* Co3AgN (Pm-3m): r2SCAN meta-GGA bulk modulus 201 GPa
* YCu2Ga2 (I4/mmm): r2SCAN meta-GGA bulk modulus 103 GPa
* Zr5GeSb3 (P63/mcm): r2SCAN meta-GGA bulk modulus 121 GPa
* Rb2CdSiTe4 (I-42m): r2SCAN+rVV10 bulk modulus 21 GPa
* SmAl3(BO3)4 (R32): r2SCAN meta-GGA bulk modulus 203 GPa
* Fe31Ge (Fm-3m): r2SCAN meta-GGA bulk modulus 176 GPa
* Ho3GaS6 (Cmc21): r2SCAN+rVV10 bulk modulus 75 GPa
* CaPt3Al2 (P6/mmm): r2SCAN meta-GGA bulk modulus 147 GPa
* Ti4VGe3 (P-31m): DFT (PBEsol) bulk modulus 151 GPa
* La8P4Se3 (C2/m): r2SCAN+rVV10 bulk modulus 69 GPa
* CuGa3As2Te2 (P-4m2): r2SCAN+rVV10 bulk modulus 66 GPa
* AgZnInTe3 (C2221): r2SCAN meta-GGA bulk modulus 44 GPa
* Zr5In4Al (P4/mmm): r2SCAN+rVV10 bulk modulus 105 GPa
* orthorhombic BiSbSe3 (Pnma): r2SCAN+D4 bulk modulus 27 GPa
* Sr2Cu3O5 (Cmmm): r2SCAN+U bulk modulus 115 GPa
* magnesium metastannate (R3c): r2SCAN meta-GGA bulk modulus 176 GPa
* Zr2PSe2 (R-3m): r2SCAN+rVV10 bulk modulus 50 GPa
* PtSnS (P213): r2SCAN meta-GGA bulk modulus 124 GPa
* Sn3Te2Se (P-3m1): DFT (PBEsol) bulk modulus 50 GPa
* Dy3Sb2Se (Immm): r2SCAN+rVV10 bulk modulus 74 GPa
* Al16Ti7NbO40 (Fmm2): r2SCAN meta-GGA bulk modulus 199 GPa
* BaGeSi3O9 (P-6c2): r2SCAN meta-GGA bulk modulus 136 GPa
* Dy12Ge5S28 (P1): r2SCAN+rVV10 bulk modulus 74 GPa
* Y3BBr3 (I4132): r2SCAN meta-GGA bulk modulus 45 GPa
* TiNb2C2 (C2/c): r2SCAN+rVV10 bulk modulus 215 GPa
* Mo3CoB3 (Cmcm): r2SCAN meta-GGA bulk modulus 327 GPa
* Y2PtZn (P21/m): r2SCAN meta-GGA bulk modulus 82 GPa
* CsSc3Te4 (P63/mmc): r2SCAN meta-GGA bulk modulus 44 GPa
* YNi4B (P6/mmm): r2SCAN meta-GGA bulk modulus 174 GPa
* Mn6Ga29 (P-1): r2SCAN meta-GGA bulk modulus 77 GPa
* zircon-type lutetium orthoarsenate: r2SCAN meta-GGA bulk modulus 151 GPa
* C49 hafnium digermanide: r2SCAN+rVV10 bulk modulus 125 GPa